At the DFT (r2SCAN) level, neutral Vac_{V} in VSiP (C2/m, No. 12) (V-rich) shows an unrelaxed formation energy E_f of 3.43 eV and a total moment difference (final − initial) of 0.0 Bohr magnetons.

At the DFT (r2SCAN) level, neutral V_{Ru} in Ru2Y5 (C2/c, No. 15) (Ru-rich) shows an unrelaxed formation energy E_f of 1.70 eV and a total moment difference (final − initial) of 0.0 Bohr magnetons.